PBE0-D3(BJ)/SMD//B3LYP-D4 gives the wet-etch step in which aqueous F⁻ breaks the Si-N bond of the SiCN cluster model Si(OH)₃-NHSi(CH₃)₃ (associative pathway, 3 additional explicit waters, etchant concentration 1 mol/L) (remark: this method missed its lab check) a Gibbs energy of the reactant complex relative to the separated reactants (25 °C) of 11.5 kJ/mol, a Gibbs energy of the first intermediate relative to the separated reactants (adduct, 25 °C) of 45.8 kJ/mol, a Gibbs energy of the second transition state relative to the separated reactants (H transfer, 25 °C) of 66.5 kJ/mol, a Gibbs energy of the second intermediate relative to the separated reactants (adduct, 25 °C) of 53.8 kJ/mol, a Gibbs energy of the third transition state relative to the separated reactants (H transfer, 25 °C) of 51.6 kJ/mol and a Gibbs energy of the third intermediate relative to the separated reactants (adduct, 25 °C) of 43.3 kJ/mol. r2SCAN+rVV10 on rescaled rev-vdW-DF2 geometries predicts that B in place of one Co atom in the top plane of the ferromagnetic Co(0001) surface (remark: the same calculation in rev-vdW-DF2 missed its lab check on pure metals) has a substitution energy (B taken from gaseous BH3 minus 3/2 H2, Co returned to ferromagnetic solid Co) of -0.57 eV and a segregation energy (from the like site 4.0 Å deep, negative if this site is favored) of -0.53 eV. r2SCAN+rVV10//rev-vdW-DF2 gives the elementary step *SiH₂Cl → *SiHCl + *H over Sc/Si-terminated ScSi(010) (lattice parameters ordered c < a < b) (remark: not checked against measurements) a reaction energy (each species adsorbed separately) of 0.06 eV. r2SCAN gives a metal with a share of the trapped electrons at an O vacancy (charge 0) in amorphous In-Zn oxide (In:Zn = 1:2) (remark: such values missed their lab check, which had only other elements; a learned potential made the glass; some sites may ionize in a larger cell; some sites aren't minima in HSE06; some sites include a lasting rearrangement of the glass) a size of the quadrupole coupling C_Q of ¹¹⁵In (mean over 10 sites where that is In) of 241 MHz, a size of the quadrupole coupling C_Q of ¹¹⁵In (lowest of 10 sites where that is In) of 48 MHz, a size of the quadrupole coupling C_Q of ¹¹⁵In (highest of 10 sites where that is In) of 459 MHz, a scatter (1σ) of the size of the quadrupole coupling C_Q of ¹¹⁵In (over 10 sites where that is In) of 116 MHz, a size of the quadrupole coupling C_Q of ¹¹⁵In (mean over the 4 sites where it's bonded to 3 O) of 318 MHz and a size of the quadrupole coupling C_Q of ¹¹⁵In (mean over the 3 sites where it's bonded to 4 O) of 237 MHz. scalar-relativistic MP2 gives a pair of neutral Al and Ca atoms in vacuum (lowest electronic state found, relative to the separated-atom limit) (remark: not checked against measurements; less sure, as one determinant describes the pair poorly) an interaction energy (0.35 Å apart) of 1654.6 eV. transition-state theory on optB88-vdW//r2SCAN+rVV10 gives the reaction Mo(NtBu)2(NMe2)2 → Mo(NtBu)2(NMe2)* + NMe2* (Mo(NtBu)2(NMe2)2 = bis(tert-butylimido)bis(dimethylamido)molybdenum) at a full inhibitor layer of acetic acid (bound by AcOH → C2H3O* + O* + ½ H2; 3.9 per nm²) on bare Mo(110) (1.54 nm² cell, gas at 10 Pa) (remark: not checked against measurements; from a constrained structure, not a true saddle; with estimated vibrations) a log10 of the rate constant of the reaction from the adsorbed state in s⁻¹ (250 °C) of -10.0. B2GP-PLYP-D3(BJ)//ωB97X-D3(BJ) predicts that the gas-phase dissociative ionization e⁻ + ZrMeCl3 → ZrMeCl2⁺ + Cl + 2 e⁻ (remark: not checked against measurements) has a thermochemical threshold energy at 0 K of 12.45 eV. PBEsol on rescaled r2SCAN geometries predicts that a free-standing 0.87 nm diameter [100] nanowire of PtAl (space group P213) (20 atoms per repeat, as Al10Pt10) has a density of states at the Fermi level of 0.304 states/(eV atom). PBEsol on HSE06 geometries predicts that interstitial Cu (Cuᵢ) in α-quartz silicon dioxide (charge +2, spin 1/2, about C1 symmetry, nucleus: O with 2 Si at 1.65 to 1.67 Å and 1 Cu at 2.23 Å, 2.23 Å from the atom with the most spin) (remark: the sign means little, as η is near 1) has a quadrupole coupling eQVzz/h of ¹⁷O of 4.73 MHz. r2SCAN+rVV10//rev-vdW-DF2 predicts that dmap adsorbed on Si-terminated NiSi2(111) (dmap: 1-dimethylamino-2-propoxide) (remark: the same calculation in rev-vdW-DF2 missed its lab check) has a formation energy (against CH4(g), H2O(g), NH3(g) and H2(g)) of 2.97 eV. r2SCAN+rVV10 gives antimony cluster containing 4 atoms, supported on tantalum(110) (best structure from the search, no reaction with the substrate) (remark: this method missed its lab check; a much lower form may have been missed) a binding energy per atom against isolated adatoms (positive if bound) of -0.02 eV, an energy to detach one atom as an isolated adatom of -0.04 eV, a binding energy per atom against free atoms (positive if bound) of 4.71 eV and an energy to split into adsorbed clusters of 2 and 2 atoms of -0.01 eV. r2SCAN gives an In atom (neighbours O at 2.17, 2.18, 2.19, 2.21 and 2.36 Å; H at 1.98 Å; nearest metal In at 2.98 Å; 1.98 Å from the defect) at an O vacancy holding one H (charge 0; as H on metal; the missing O was bonded to 1 In and 2 Ga; nearest metals Ga at 1.8 Å, Ga at 1.9 Å, In at 2.2 Å, Ga at 3.5 Å and Ga at 3.8 Å) in amorphous In-Ga-Zn oxide (In:Ga:Zn = 2:3:1) (remark: not checked against measurements; a learned potential made the glass; this method's Ga and In couplings were 30 to 70% too small in two measured radicals; the isotropic part lacks core polarization; this form is never the stable one in HSE06) an isotropic ¹¹⁵In hyperfine coupling of 209 MHz, a principal ¹¹⁵In hyperfine value (smallest in size) of 198 MHz, a principal ¹¹⁵In hyperfine value (middle in size) of 199 MHz and a principal ¹¹⁵In hyperfine value (largest in size) of 230 MHz.